formula  space group  case  theory  average outward breathing displacement of the defect's nearest neighbours [Å]  maximum displacement of a host atom from its unrelaxed position [Å]
Mg<sub>2</sub>CdZn<sub>2</sub>O<sub>5</sub>  Cm, no. 8  V<sub>O</sub><sup>0</sup> (next to 1 Mg and 3 Zn), periodic cell with 30 atoms  PBE  -0.082  0.116
ordered Zr<sub>0.25</sub>Ti<sub>0.75</sub>Si<sub>2</sub>  Amm2, no. 38  V<sub>Ti</sub><sup>0</sup> (site 2 of 2), periodic cell with 36 atoms  r²SCAN  -0.093  0.182
NbWTe4  P-6m2  neutral W-on-Te antisite (next to 3 Nb), 24-atom cell  rev-vdW-DF2  -0.205  0.217
zinc-blende TaC  -  V<sub>Ta</sub><sup>0</sup>, periodic cell with 32 atoms  PBE  0.150  0.150
Pb<sub>3</sub>ZrTi<sub>2</sub>O<sub>9</sub>  Cm, no. 8  Zr<sub>Pb</sub><sup>0</sup> (5-fold site), periodic cell with 30 atoms  PBEsol  -0.164  0.626
InAl5As6  P1  neutral As vacancy (site 2 of 6), 24-atom cell  r²SCAN  -0.091  0.963
cubic Laves phase MgZn<sub>2</sub>  -  V<sub>Mg</sub><sup>0</sup>, periodic cell with 24 atoms  PBEsol  -0.028  0.150
SrB<sub>6</sub>  Pm-3m, no. 221  V<sub>B</sub><sup>0</sup>, periodic cell with 56 atoms  r²SCAN  0.057  0.072
MgSn3Zn2O6  Pm  neutral O vacancy (next to 3 Sn and 1 Zn), 24-atom cell  PBE+D3(BJ)  0.122  0.308
In2PAs  Pmm2  neutral In vacancy (site 1 of 6), 24-atom cell  PBEsol  -0.290  0.405
HfZr2TiO8  Pm  neutral Zr vacancy (site 2 of 2), 24-atom cell  PBEsol  0.131  0.358
cuprite (Cu<sub>2</sub>O)  -  V<sub>O</sub><sup>0</sup>, periodic cell with 24 atoms  PBE  -0.325  0.325
ScAl<sub>2</sub>N<sub>3</sub>  P3m1, no. 156  N<sub>Al</sub><sup>0</sup> (site 2 of 2), periodic cell with 24 atoms  PBEsol  0.018  0.315
Ba<sub>3</sub>HfTi<sub>2</sub>O<sub>9</sub>  Cmm2, no. 35  V<sub>O</sub><sup>0</sup> (next to 1 Hf and 1 Ti), periodic cell with 30 atoms  PBEsol  0.103  0.123
SiC  R3m, no. 160  C<sub>Si</sub><sup>0</sup>, 54-atom supercell at -1% (111) epitaxial strain  PBE  -0.213  0.223
ordered Si<sub>2.5</sub>Ge<sub>0.5</sub>N<sub>4</sub>  Pm, no. 6  V<sub>Si</sub><sup>0</sup> (site 2 of 5), periodic cell with 28 atoms  r²SCAN  0.102  0.253